DFT results

In dangling bond (backed by two P and one O) with Si in place of the In near the interface of Al2O3 on In-terminated InP(001), 0.3 Å into the InP from interface 2, the lower cation-terminated (001) face of InP against Al2O3 by r2SCAN (remark: one site in one model; one charge is only metastable; the defect moves or rebonds away from this site; the same calculation in HSE06 missed its lab check) => E_t − E_v (+1/-2), InP 1.71 eV, E_t − E_v (-1/-2), InP 1.60 eV